Cl3SeTa (space group Cmce) by r2SCAN+rVV10 => E_form -1.34 eV atom⁻¹
ferroelectric cesium dihydrogen phosphate by r2SCAN+rVV10 => E_form -2.00 eV atom⁻¹ [lab value: CsH2PO4 (P21/m): formation enthalpy -374 kcal/mol (298 K)]
LuN6ScW2 (space group Cm) by r2SCAN+rVV10 => E_form -1.20 eV atom⁻¹
Br2CuSbSr2 (space group R3m) by r2SCAN+rVV10 => E_form -1.58 eV atom⁻¹
Zr5Sb3Se (space group P63/mcm) by r²SCAN => E_form -0.96 eV atom⁻¹
CrTh2TiN6 (space group R3) by r²SCAN => E_form -1.35 eV atom⁻¹
Zr3Nb2Si3B (space group P63/mcm) by r²SCAN => E_form -0.89 eV atom⁻¹
KH2F3 (space group Immm) by r²SCAN => E_form -2.17 eV atom⁻¹ [lab value: KH2F3 (phase not stated): formation enthalpy -296.7 kcal/mol (298 K)]
Bi2Te (space group P-3m1) by PBEsol => E_form -0.13 eV atom⁻¹
SrTeO3 (strontium tellurite) (space group P1) by BEEF-vdW => E_form -1.96 eV atom⁻¹
In6PbTe2 (space group I4mm) by r²SCAN => E_form -0.05 eV atom⁻¹
Cu2MnNiO6 (space group R3) by r2SCAN+U => E_form -1.14 eV atom⁻¹
CaF6Sn (space group R-3) by r2SCAN+rVV10 => E_form -3.35 eV atom⁻¹
orthorhombic cadmium titanate (space group Pnma) by r2SCAN+U => E_form -2.53 eV atom⁻¹ [lab value: CdTiO3 (hexagonal, R-3): formation enthalpy -1186.6 kJ/mol (298 K)]
RbTaO3 (space group R3m) by HSE06 => E_form -2.63 eV atom⁻¹
TiNbB4 (space group Immm) by r²SCAN => E_form -0.96 eV atom⁻¹
HfSeS2 (space group P21/m) by r2SCAN+rVV10 => E_form -1.28 eV atom⁻¹
FeSTi (space group F-43m) by HSE06 => E_form -0.38 eV atom⁻¹
YBO3 (yttrium borate) (space group R-3c) by r2SCAN+rVV10 => E_form -3.39 eV atom⁻¹
GeO7ThW (space group R3m) by r²SCAN => E_form -2.62 eV atom⁻¹
LuS3Y (space group Cmcm) by r²SCAN => E_form -2.35 eV atom⁻¹
Pd7Te4 (space group P-43m) by r²SCAN => E_form -0.23 eV atom⁻¹
Cs4P3Ta (space group Immm) by r2SCAN+rVV10 => E_form -0.49 eV atom⁻¹
Ca2HgN (space group R-3m) by r2SCAN+rVV10 => E_form -0.83 eV atom⁻¹
Ce2ON2 (space group P-3m1) by r²SCAN => E_form -2.23 eV atom⁻¹
AlGaTh (space group P-6m2) by r2SCAN+rVV10 => E_form -0.64 eV atom⁻¹
O6Rb2UZr (space group Fm-3m) by LDA => E_form -3.15 eV atom⁻¹
Ga2I4Sr (space group I4/mmm) by r2SCAN+rVV10 => E_form -0.96 eV atom⁻¹
La4O8S3 (space group C222) by r2SCAN+D4 => E_form -2.91 eV atom⁻¹
Cs4P4SiSn (space group C2) by r2SCAN+rVV10 => E_form -0.57 eV atom⁻¹
CaPb (space group P4/mmm) by r2SCAN+rVV10 => E_form -0.66 eV atom⁻¹ [lab value: formation enthalpy -28.6 kcal/mol (298 K)]
Li4MoO5 (space group P-1) by r²SCAN => E_form -2.29 eV atom⁻¹